First-principles data

Within SevenNet-l3i5+D3(BJ) (machine-learned potential), tetragonal BaCa3Zr4O12 (barium calcium zirconium oxide) (No. 111) (remark: doubtful: the cell and its end members may not have kept one structure) is found to have a mixing energy relative to BaZrO3 and CaZrO3 in the I4/mcm structure of 11.96 meV per atom.